Computed values

According to r2SCAN meta-GGA, BaSr$_3$In$_4$ in P4/mmm has an ε″ (interband, 0.5 eV) of 48, an ε″ (interband, 0.75 eV) of 32, an ε″ (interband, 1 eV) of 19, an ε″ (interband, 1.25 eV) of 20, an ε″ (interband, 1.5 eV) of 17 and an ε″ (interband, 2 eV) of 12.